crystal & space group & functional & result \\
\hline
orthorhombic MnPoO₃ & Pnma & r2SCAN+U & volume 13.1 Å³ per atom \\
monoclinic AgAu₅I₆ & C2/m & HSE06+D3 & formation energy per atom -0.02 eV atom⁻¹ \\
trigonal Cr₃TeBr₆F & P3m1 & HSE & calculated minimum vertical gap between the valence and conduction bands 2.38 eV \\
BaMnAsH & P4/nmm & r²SCAN & volume 21.8 Å³ per atom \\